{"compound": "a-Al₂O₃ (7.2 OH/nm²)", "system": "reaction C4H4N* + H* → pyrrole at a full inhibitor layer of pyrrole (bound by pyrrole + OH* → C4H4N* + H2O; 2.7 per nm²), lateral cell area: 1.11 nm²", "method": "r²SCAN+rVV10", "remark": "one patch of a glass that a learned potential made; the slab has a lower form", "H–N separation at the saddle point for the bond that forms [Å]": 1.30, "O–H separation at the saddle point for the bond that breaks [Å]": 1.20, "N–Al separation at the saddle point for the bond that breaks [Å]": 2.20, "lower bound on the imaginary frequency of the transition state [cm-1]": 949, "zero-point energy change from the reactant state to the transition state [eV]": -0.13}
{"compound": "amorphous InGaZnO₄ cooled from the melt at 270 K/ps", "system": "In atom (bonded to 6 O at 2.14 to 2.30 Å), defect-free quenched configuration #7", "method": "r2SCAN", "remark": "such values missed their lab check, which had only other elements; a learned potential made the glass", "¹¹⁵In NMR quadrupolar coupling parameter C_Q [MHz]": -135, "asymmetry parameter η of the electric field gradient tensor": 0.33}
{"compound": "NH₂-terminated α-cristobalite SiO₂(101) (4.9 NH₂/nm²)", "system": "surface Si atom (bonded to 4 O; 3.0 Å below the surface's top heavy atom; one of 4 alike)", "method": "r²SCAN+rVV10", "remark": "one of several forms of this termination; the surface is metastable, as it has a lower form", "minimum bond distance r_min(Si–O) [Å]": 1.61, "Si-O bond length (max) [Å]": 1.62}
{"compound": "(0001)-oriented wurtzite Al₀.₆₇Sc₀.₃₃N between shorted (111)-oriented aluminum electrodes", "system": "8 cation planes thick, ordered alloy with zigzag chains of the rarer cation, fcc Al strained to fit the film, abrupt single-domain model, at the interface that the polarization points toward", "method": "r²SCAN+rVV10", "remark": "not checked against measurements; an electrode reconstructed", "number of film–electrode Al–Al contacts per unit area [per nm²]": 3.6, "smallest d(Al–Al) between film and electrode [Å]": 2.72, "avg. film-to-electrode Al–Al contact length [Å]": 2.72, "areal density of contacts between scandium in the film and aluminum in the electrode [per nm²]": 10.9, "minimum d(Sc–Al) across the interface (film Sc, electrode Al) [Å]": 3.05, "average Sc–Al contact length (Sc in the film, Al in the electrode) [Å]": 3.12}
{"compound": "reaction Al(Me-amd)Cl2* → AlCl2* + Me-amd* on Al-terminated RuAl(100)", "system": "Me-amd: N,N'-dimethylacetamidinate", "method": "RPBE//rev-vdW-DF2", "remark": "this method puts whole depositions too far uphill", "reaction energy E_rxn, non-interacting separate adsorbates [eV]": 0.13}
{"compound": "Ag at the Σ11 (113)[1-10] symmetric tilt grain boundary in fcc Cu", "system": "one solute atom per 0.85 nm²", "method": "r2SCAN", "remark": "only its sign was checked against measurements", "ΔW_sep per solute atom (Rice-Wang), solute at the most stable site of either fracture surface, negative for embrittlement [eV]": -0.51, "change in the Griffith work of interfacial separation due to the solute (most stable site on either fracture surface) [J m-2]": -0.10}
{"compound": "TaSi₂", "space_group": "P6₂22, no. 180", "system": "complex of one Ta atom on an Si site and one Si vacancy", "method": "RPBE", "remark": "not checked against measurements", "pairing energy (Si vacancy and Ta on Si's site, positive = bound) [eV]": 1.29}
{"compound": "TiN(111) capped by 1 ML O in the next-layer N positions, with one in three O bearing H", "system": "reaction O-H* + CoCp2 → O-Co(C5H5)* + CpH (CoCp2 = bis(cyclopentadienyl)cobalt), lateral cell area: 0.93 nm²", "method": "rev-vdW-DF2//r²SCAN+rVV10", "remark": "r2SCAN+rVV10 missed its lab check on barriers; from a constrained structure, not a true saddle", "surface reaction barrier starting from the adsorbed state [eV]": 1.15, "transition-state energy relative to the separated reactants [eV]": 0.24}